monoclinic SnGeTeSe [P2$_{1}$/m]
functional: r2SCAN+rVV10
average volume per atom: 27 Å3/atom

orthorhombic Cs$_{3}$KNa$_{2}$Y$_{2}$(O$_{2}$)F$_{10}$ [Immm]
functional: r2SCAN+rVV10
average volume per atom: 18 Å3/atom

CsRbBi2 [P21/c], temperature: 300
functional: Boltzmann equation in the hybrid HSE06
Tr(κ$_{ph}$)/3 at 300 K at the HSE06 level: 0.25 W m-1 K-1
HSE06-BTE phonon thermal conductivity at 300 K, minimised over all directions: 0.21 W m-1 K-1
lattice thermal conductivity anisotropy ratio κ$_{max}$/κ$_{min}$ at 300 K (BTE, HSE06): 1.57
phonon ⟨Γ/ω⟩ at 300 K (HSE06, BTE): 5.12 %
κ$_{C}$/(κ$_{P}$ + κ$_{C}$) at 300 K (phonon BTE, HSE06): 23.33 %

cubic NbRhGe [F$\bar{4}$3m]
functional: r2SCAN+rVV10, quasi-harmonic to first order
direction-averaged linear expansion coefficient α$_{L}$(300 K) computed with the r2SCAN functional: 5.9 10⁻⁶/K
r2SCAN average linear TEC in the range 300–1000 K: 6.3 10⁻⁶/K
Grüneisen γ (300 K, r²SCAN): 1.55
r2SCAN thermal pressure coefficient at 300 K: 3.42 MPa/K

tetragonal TlInSe$_{2}$, temperature: 600, bands: hse06, carriers: electrons, doping: 19
functional: strained cells' stresses (r2SCAN+rVV10)
P-wave modulus M as provided to AMSET: 54 GPa

monoclinic ScSbTe$_{2}$I$_{2}$(001) slab [C2/m]
functional: r2SCAN+D4
specific surface energy: 0.1 J m-2

trigonal CsNaSn$_{2}$Sb$_{2}$ [P3m1], temperature: 300, mass of: Cs, mass: 39.1
functional: Boltzmann equation in r2SCAN+rVV10, with Cs's mass set to 39.1
directionally averaged κ$_{L}$ at 300 K from the r2SCAN phonon BTE with one element's mass altered: 1.18 W m-1 K-1
largest eigenvalue of κ$_{lat}$ (r2SCAN, phonon BTE, T = 300 K, one element's mass altered): 1.38 W m-1 K-1
lowest directional κ$_{L}$ at 300 K (r2SCAN, phonon BTE, mass of one element altered): 0.79 W m-1 K-1
ratio of κ$_{ph}$ along the most conductive direction to that along the least conductive at 300 K with one element assigned a different mass (Boltzmann transport, r²SCAN meta-GGA): 1.74
orientationally averaged lattice thermal conductivity κ$_{l}$ at 300 K with monoisotopic elements and mass substitution on one species (Peierls–Boltzmann equation, r2SCAN): 1.19 W m-1 K-1
r²SCAN BTE mode-averaged phonon linewidth normalized by frequency at 300 K with mass substitution on one element: 4.36 %

DyNi4In [F-43m]
functional: r2SCAN, for the best-conducting or the mean polarisation
remark: above a zero of ε1 at 0.29 eV that is too damped to count
energy of the first plasmon for the polarisation of highest conductivity or averaged over polarisations: 14.22 eV